Simulation summary

orthorhombic CuSbS (Pnma, No. 62), temperature: 300, bands: hse06, doping: 19 by Boltzmann transport at a constant relaxation time (r2SCAN's bands fitted to HSE06's, with spin-orbit coupling) -> CRTA Seebeck coefficient α at 300 K for 10¹⁹ cm⁻³ electron doping -304 μV/K, transport effective mass at an electron density of 10¹⁹ cm⁻³ and 300 K 0.41 m_0, Fermi surface complexity factor at an electron concentration of 10¹⁹ cm⁻³ and 300 K 4.1, maximum n-type power factor at 300 K (τ = 10 fs) 11.0 μW/(cm K²), best-axis power factor S²σ at optimal electron doping at 300 K for a relaxation time of 10 fs 21.1 μW/(cm K²), best-to-worst-axis S²σ ratio at 300 K, at the electron concentration that maximises the best-axis S²σ 6.5
tetragonal Cu2MgGeTe4 (I-42m, No. 121), temperature: 300, bands: hse06, doping: 19 by Boltzmann transport at a constant relaxation time (r2SCAN's bands fitted to HSE06's, with spin-orbit coupling) -> CRTA Seebeck coefficient α at 300 K for 10¹⁹ cm⁻³ electron doping -234 μV/K, transport effective mass at an electron density of 10¹⁹ cm⁻³ and 300 K 0.34 m_0, Fermi surface complexity factor at an electron concentration of 10¹⁹ cm⁻³ and 300 K 2.3, maximum n-type power factor at 300 K (τ = 10 fs) 5.6 μW/(cm K²), best-axis power factor S²σ at optimal electron doping at 300 K for a relaxation time of 10 fs 6.2 μW/(cm K²), best-to-worst-axis S²σ ratio at 300 K, at the electron concentration that maximises the best-axis S²σ 1.4
monoclinic Bi3ScSe6 (P21/m, No. 11), temperature: 300, bands: hse06, doping: 19 by Boltzmann transport at a constant relaxation time (r2SCAN's bands fitted to HSE06's, with spin-orbit coupling) -> CRTA Seebeck coefficient α at 300 K for 10¹⁹ cm⁻³ electron doping -271 μV/K, transport effective mass at an electron density of 10¹⁹ cm⁻³ and 300 K 0.52 m_0, Fermi surface complexity factor at an electron concentration of 10¹⁹ cm⁻³ and 300 K 1.9, maximum n-type power factor at 300 K (τ = 10 fs) 6.7 μW/(cm K²), best-axis power factor S²σ at optimal electron doping at 300 K for a relaxation time of 10 fs 14.8 μW/(cm K²), best-to-worst-axis S²σ ratio at 300 K, at the electron concentration that maximises the best-axis S²σ 22.6